Computed values

[DFT-LDA] Li2SiTeO6 (R3): electron effective mass = 0.67 m_e
[rVV10] C₆H₁₈AlCl₃N₂ (Pnma, #62), +2% uniaxial deformation along [100], cell otherwise fixed: electron effective mass = 1.26 m_e
[HSEsol] Ge₂S₃Se, 2D form, in the unit cell of Sn₂S₃Se: calculated direct gap Eg,dir = 1.300 eV
[r²SCAN] A15 Mo₃Ge, under 1.5 GPa pressure: calculated band gap = 0.00 eV [measured: Mo3Ge (A15, Pm-3n) at ambient pressure: band gap = 0 eV (a metal, no gap)]
[r²SCAN] FeCo₂Ni (I4̄m2, #119): magnetic moment per atom = 1.75 μB/atom
[DFT-LDA] PbSbF₅ (Cc, #9) (remark: doubtful: it includes the strain energy of another functional's geometry): formation energy from the elements = -2.50 eV/atom
[TASK] Sr₂UMgO₆ (Fm3̄m, #225) (remark: doubtful): hole effective mass mh* harmonically averaged over directions = 4.587 m_e
[MS-B86bl] CoNiAs (F-43m): volume per atom = 12.9 Å^3/atom
[M06-SX] InGa₅Te₃Se₃ (Cm, #8), +1% (001) biaxial strain, out-of-plane dimension fixed: calculated direct gap Eg,dir = 1.754 eV
[GGA-PBEsol] HfMoO5 (Amm2), at 2 GPa (remark: doubtful: the average over energy may be far from the value at the Fermi level itself, and can even change the other way): mean density of states in a window of roughly ±0.2 eV centred on EF = 0.372 states/eV per atom
[DFT-LDA] Nb2MnIr3 (Cmmm), spins parallel: mean density of states in a window of roughly ±0.4 eV centred on EF = 0.685 states/eV per atom, degree of spin polarisation around EF = -7.76 %, largest on-site spin moment = 0.745 Bohr magnetons
[HSEsol] Zr2TiS2Se4 (P3m1), -1% biaxial strain in the (0001) plane: calculated band gap = 0.34 eV
[GGA-PBEsol] Mg₂ZnAl (Amm2, #38): calculated band gap = 0.00 eV
[HSEsol+SOC] C₄H₈N₁₂S₆ (P2₁/c, #14) (remark: doubtful): hole effective mass mh* harmonically averaged over directions = 1.733 m_e
[PBEsol+DMFT] RhCo2Ni (Pmm2): maximum PM-phase persistent d-shell moment = 0.906 Bohr magnetons, max. instantaneous d moment = 1.672 Bohr magnetons, effective mass enhancement = 2.193
[HSE] IrCr₂SbO₈ (Cmmm, #65), +0.75% [001] uniaxial strain (remark: doubtful): largest on-site spin moment = 2.802 Bohr magnetons